Calculated properties

With r2SCAN, we obtain for MnFeSi3 (P-4c2, no. 116) an energy of formation of -0.12 eV/atom.

With r2SCAN, we obtain for BeAu2SiTe4 (I-4, no. 82) a net moment of 0.00 μB/atom.

Calculations on La3GaO6 (Cmc21, no. 36) with Boltzmann equation in r²SCAN yield a share of the lattice thermal conductivity that is tunnelling between modes at 300 K by the Boltzmann equation in r2SCAN of 11.48 %, a ratio of the best direction's lattice thermal conductivity to the worst's at 300 K by the Boltzmann equation in r2SCAN of 1.65, a lattice thermal conductivity in r2SCAN at 300 K in the worst direction of 2.50 W/(m K), a mean width of the phonons, as a share of their frequency, at 300 K by the Boltzmann equation in r2SCAN of 2.58 % and a mean lattice thermal conductivity at 300 K by the Boltzmann equation in r2SCAN of 3.23 W/(m K).

Calculations on Li3NiS8 (R-3) with r2SCAN yield a net moment of 0.00 μB/atom.

Calculations on AgZnGaS3 (Cm) with MPB, on r²SCAN with the gap of HSE06 yield a least pitch of two waveguides at 1550 nm of 1707 nm.

With r2SCAN, we obtain for FeSi-type PtGa a volume of 14.9 Å³/atom.

With G₀W₀@r²SCAN, we obtain for Li5Ag(PO4)2 (Pm, no. 6) (gap: G0W0) a computed least direct gap by G0W0, before the exciton of 6.70 eV.

With r²SCAN+U, we obtain for maricite-type AgMnVO4 a density of 5.26 g/cm³.